Calculated properties

Compound & Symmetry & Method & Remark & Electron effective mass [m₀] \\
\hline
CdThF$_{6}$ & Fm-3m & r2SCAN+D3(BJ) & - & 0.72 \\
Rb$_{2}$NaRhH$_{6}$ & P-3m1 & rev-vdW-DF2 & - & 0.94 \\
CsRbHCl & R3m & LDA & - & 0.46 \\
SbAlF$_{6}$ & R-3 & HISS & doubtful & 0.94 \\
LiCuIn2Se4 & I-42m & TASK & - & 0.19 \\
TiSnPtS$_{6}$ & R3 & LDA & - & 1.04 \\
Cs$_{2}$SrZn$_{2}$Se$_{2}$S$_{2}$ & C2/m & r²SCAN & - & 0.27 \\
Rb$_{2}$NaAsBr$_{2}$Cl$_{4}$ & I4/mmm & r²SCAN & - & 0.54 \\
Pb$_{2}$Cd$_{2}$S$_{3}$Te & Cm & r²SCAN & - & 0.27 \\
Cs2NaNbSe4 & I-42m & GGA-PBEsol & - & 0.76 \\
LiAg$_{3}$TiSe$_{4}$ & P-43m & HSE06 & - & 1.98 \\
CdZn5S3Se3 & P3m1 & PBEsol+U & - & 0.14 \\
Ba$_{3}$S$_{2}$Te & P-3m1 & TASK & - & 0.43 \\
Hf4Pt3NiGe4 & R3m & GGA-PBEsol & - & 1.10 \\
Mg2S3O & P21 & LMBJ & - & 1.35 \\
MgCdSi$_{2}$P$_{4}$ & I-4 & WC & - & 0.43 \\
LaYSc$_{2}$Ge$_{2}$O$_{10}$ & C2 & WC & - & 0.46 \\
CaYAgSSe$_{2}$ & Cmcm & r²SCAN & - & 0.72 \\
HfTeHBr & R3m & r2SCAN+D3(BJ) & - & 0.54 \\
CaLaAgTe$_{3}$ & P2$_{1}$/m & GGA-PBEsol & - & 0.38 \\
NaAgCaSnS$_{4}$ & I-4 & GGA-PBEsol & - & 0.34 \\
BeCd$_{3}$S$_{2}$Te$_{2}$ & Fmm2 & GGA-PBEsol & - & 0.13 \\
Al$_{2}$Se$_{2}$S & Cm & rVV10 & doubtful & 0.37 \\
Al$_{6}$PAs$_{5}$ & C222 & OFR2 & - & 0.32 \\